Calculated properties

RbLiGeF6 (P312), +3.6% shear strain between [0001] and [1-100]
functional: r2SCAN meta-GGA
E(ε) − E(0): 0.968 meV/atom
shearing stress: 0.559 GPa

W2SiGe (P2/m), on the lattice of Ti2SiGe
functional: WC
D(E) averaged from about 0.2 eV below to about 0.2 eV above E_F: 0.807 states/eV per atom
Fermi-surface average of v_F: 4.521 10⁵ m/s

HfTaF6 (hafnium tantalum fluoride) (Fm-3m)
functional: r2SCAN meta-GGA
remark: doubtful: a missing or small moment may come from starting with too little spin, or none
D(E) averaged from about 0.2 eV below to about 0.2 eV above E_F: 1.091 states/eV per atom

Zr-Au-Al compound ZrAuAl (P6_3/mmc)
functional: DFT (PBEsol)
formation enthalpy: -0.6 eV atom⁻¹